Simulation summary

elpasolite-type K₂LiFeF₆ (Fm3̄m), neutral antisite lithium on the iron sublattice, 40-atom host supercell by r2SCAN → net spin moment of the cell 13 μB, largest spin moment on one atom 3.657 μB
TaPt2Pd (Pmmn) by PBEsol → density of states within about 0.4 eV of the Fermi level 0.468 states/eV per atom
monoclinic ordered Ba₀.₇₅Ca₀.₂₅Te (P2/c), neutral barium-site vacancy (site 2 of 3), 32-atom host supercell by r2SCAN (remark: doubtful: the moment doesn't fit the electron count, so bands are partly filled on this k-mesh) → net spin moment of the cell 1.519 μB, largest spin moment on one atom 0.176 μB
trigonal Ti₃Co₂Cu (P3̄m1) by PBEsol → energy of formation -0.3 eV/atom
tetragonal TiTaNbRu₃ (P4mm) by PET-MAD-S 1.6 (machine-learned potential) → shear modulus (Hill average) 64.57 GPa, Young's modulus (Hill average) 173.1 GPa, elastic constant C11 259.1 GPa, elastic constant C12 121.2 GPa, elastic constant C13 155.7 GPa, elastic constant C33 241.5 GPa
MnAg4Pt4 (Cm) by PBEsol → net moment 0.5 μB/atom
LuCuCoAs2 (F222) by PBEsol → density of states within about 0.4 eV of the Fermi level 0.494 states/eV per atom
Cr3Si-type Mo₃Sn, titanium atom occupying a tin lattice site, sublattice concentration 1/8 by HSE06 → substitution energy -0.5 eV
hexagonal Sc₂Co₃Si (P6₃/mmc) by HSE06 → density of states within about 0.4 eV of the Fermi level 0.496 states/eV per atom
orthorhombic Fe₇PdB₄ (Amm2), dopants on mutually distant sites by PBEsol+DMFT → largest lasting moment of a d shell in the paramagnet 1.470 μB, largest instantaneous moment of a d shell 2.194 μB
hexagonal Ti₄SbN₂S (P6̄m2) by PBEsol → bulk modulus 175 GPa
tetragonal AgSO₄ (I4̄), (100) facet, 8.8 Å thin film by LDA → theoretical band gap 0.0 eV
trigonal BaOsCoO₆ (P312) by PBEsol (remark: doubtful: the gap is so narrow that the bands may be inverted) → mean electron mass 2.62 m_e
Fr2Tl3I5 (C2/m), (010) surface, 5.1 Å film by HSE06 → theoretical band gap 4.0 eV
trigonal SiC (P3m1), zinc atom occupying a silicon lattice site (site 4 of 5), sublattice concentration 1/20 by r²SCAN+rVV10 (remark: doubtful: the moment doesn't fit the electron count, so bands are partly filled on this k-mesh) → net spin moment of the cell 0.935 μB, largest spin moment on one atom 0.162 μB
hexagonal FeCo₅ (P6̄2m), (101̄0) facet, 14.8 Å thin film by r2SCAN (remark: doubtful: it includes the strain energy of another functional's geometry) → surface energy 2.4 J/m2